At the hybrid DFT (HSE06) level, Si on Al's site in rhombohedral LaAlO3 (space group R-3c) (in its lowest form at each charge) (remark: rough, as the host's stress is far from linear; not checked against measurements) shows a formation energy relative to the unstrained crystal at -1.5% hydrostatic volume strain, charge +1, Fermi energy at the valence band edge of -85 meV, a formation energy relative to the unstrained crystal at +1.5% hydrostatic volume strain, charge +1, Fermi energy at the valence band edge of 82 meV, a formation enthalpy change of the defect in charge state +1 with +2% equibiaxial strain in the (001) plane, Fermi energy at the valence-band edge of 265 meV, a change in defect formation energy at -1% strain under uniaxial stress along [100], charge state +1, Fermi level at the VBM of 59 meV and a change in defect formation energy at +1% strain under uniaxial stress along [100], charge state +1, Fermi level at the VBM of 55 meV. At the r2SCAN+rVV10 level, methoxo(methyl)bis(methylcyclopentadienyl)hafnium adsorbed on a full inhibitor layer of bis(dimethylamino)dimethylsilane (bound by SiMe2(NMe2)2 → SiC4H12N* + C2H6N*; 1.3 per nm²), less one molecule per cell, on clean W(110) surface (1.48 nm² supercell) (remark: not checked against measurements) shows a molecular E<sub>ads</sub>, negative for exothermic adsorption of -1.98 eV. According to rev-vdW-DF2//r2SCAN+rVV10, the reaction OH* + PhPO3H2 → C6H6O3P* + H2O (PhPO3H2 = phenylphosphonic acid) on a-Al<sub>2</sub>O<sub>3</sub> (7.2 OH/nm²) (1.11 nm² supercell) (remark: not checked against measurements; one patch of a glass that a learned potential made; the slab has a lower form) has a ΔE<sub>r</sub> for forming the adsorbed products from the non-interacting reactants of -2.18 eV, a reaction energy between isolated reactants and isolated products of -1.15 eV and an energy cost of desorbing the volatile by-product of 1.03 eV. According to DFT (r2SCAN), a Ga atom (bonded to 5 O; 2.81 Å from the defect) at interstitial H (charge -1; as a hydroxyl; nearest metals Zn at 2.5 Å, Ga at 2.5 Å, Ga at 2.6 Å, Ga at 2.8 Å and Ga at 3.2 Å) in a-In–Ga–Zn–O with cation ratio In:Ga:Zn = 2:3:1 (remark: not checked against measurements; a learned potential made the glass; metals trap two of the electrons, and in HSE06 such forms are almost never as stable as charge +1; without the cell's charged background, about 0.2 eV higher per unit of positive charge; with the core hole its sign may differ) has an initial-state Ga 1s core-level shift (CLS) from the mean Ga binding energy in the defect-free film of -0.13 eV and an initial-state ΔBE(Ga 1s) vs. the same atom without the defect of -0.05 eV. According to DFT (r2SCAN), a Zn atom (bonded to 4 O; 3.55 Å from the defect) at an O vacancy (charge +2; the missing O was bonded to 2 In, 1 Ga and 1 Zn; nearest metals Zn at 2.2 Å, In at 2.5 Å, In at 2.6 Å, Ga at 3.0 Å and Ga at 3.3 Å) in amorphous InGaZnO<sub>4</sub> with a low mass density of 5.53 g cm⁻³ (remark: not checked against measurements; a learned potential made the glass; includes a lasting rearrangement of the glass; without the cell's charged background, about 0.2 eV higher per unit of positive charge; with the core hole its sign may differ) has an initial-state Zn 1s core-level shift (CLS) from the mean Zn binding energy in the defect-free film of 0.04 eV and an initial-state ΔBE(Zn 1s) vs. the same atom without the defect of 0.06 eV. At the PBE0-D3(BJ)/SMD//B3LYP-D4 with no outer waters and a literature proton hydration energy level, the reaction [Ru(HO<sub>2</sub>)(H<sub>2</sub>O)<sub>5</sub>]²⁺ ⇌ [Ru(HO<sub>2</sub>)(OH)(H<sub>2</sub>O)<sub>4</sub>]⁺ + H⁺ in aqueous solution (ligand, in any protonation state: peroxide) (remark: the same calculation in ωB97M-V/SMD missed its lab check; the method's mean absolute error on like measurements is 4.1 log units) shows a pK_a at 25 °C of 1.7. At the PBE0-D3(BJ) on r2SCAN+rVV10 geometries level, the reaction Si-Si + H2O → Si-OH + H-Si of one molecule with one Si-Si bond in silicon-rich hydrogenated amorphous silicon nitride (SiN:H) with 13% H (modelled as Si52N56H16) (at the bond with the lowest transition state found) (remark: barely checked against measurements; the glass is a bond-switching model; probably about 0.2 eV too low, to judge by coupled cluster on molecules) shows a barrier to reaction from the molecule's energetically most favourable state beside the bond of 0.82 eV. At the RPBE//rev-vdW-DF2 level, the reaction HfCl4* + Si* → HfCl3* + SiCl* on Si-terminated HfSi(210) (axes b < c < a) (remark: the barrier may be too low, as DFT didn't follow the whole path) shows an activation barrier from reactants adsorbed at infinite separation of 1.53 eV.